DFT results

gaseous LaCp2H, name: bis(cyclopentadienyl)hydridolanthanum; ωB97X-D3(BJ); Hirshfeld charge of the lanthanum atom: 0.64 e; Hirshfeld charge of each Cp ring: -0.17 e; q$_{Hirshfeld}$(terminal H on central La): -0.29 e